Co1 F5 Sr1 (#15) | PBE+U | E_form: -3.08 eV atom⁻¹
Cs2 Na1 O4 V1 (#36) | GGA-PBE | computed lowest direct bandgap: 4.01 eV
2H-TaSe2 (#194) | rev-vdW-DF2 | D_calc: 8.43 g cm⁻³ | energy above the convex hull of competing phases: 5 meV/atom | DOS(EF): 0.94 per eV per atom [expt.: density = 8.669 g/cm³ (2H)]
Gd1 H1 Se1 (#187) | GGA-PBE | E_form: -1.45 eV atom⁻¹
F1 O2 V1 (#63) | r2SCAN meta-GGA | D_calc: 3.39 g cm⁻³ | energy above the convex hull of competing phases: 38 meV/atom | energy of cohesion: 5.41 eV atom⁻¹
Cu1 Fe2 Li6 O10 (#2) | r2SCAN+U (remark: the magnetic order is undecided) | largest atom-resolved magnetic moment: 2.54 Bohr magnetons | saturation magnetization: 0.49 T | abs(P(EF)): 100 % | energy gain of the FM state over the most stable alternative spin configuration: 2 meV per magnetic atom
Cu11S8 (R3m), no spin | r2SCAN meta-GGA | E_form: -0.23 eV atom⁻¹
Au1 Cu4 S4 Y1 (#15) | GGA-PBE | atomic volume: 18.7 Å^3/atom
Co2 Fe1 Mn4 Pt1 (#129) | r2SCAN meta-GGA | largest atom-resolved magnetic moment: 3.97 Bohr magnetons | saturation magnetization: 0.00 T | abs(P(EF)): 0.0 % | energy gain of the FM state over the most stable alternative spin configuration: -125 meV per magnetic atom
C2 Ca1 O6 Zn1 (#155) | r2SCAN meta-GGA | atomic volume: 10.9 Å^3/atom
Mn2 Sb2 Sr1 (#164) | r2SCAN linear response | Weiss constant θ from linear-response Jij: -1174 K
Bi1 Cs2 P1 Pd1 (#40) | HSE06 hybrid DFT | computed lowest direct bandgap: 1.41 eV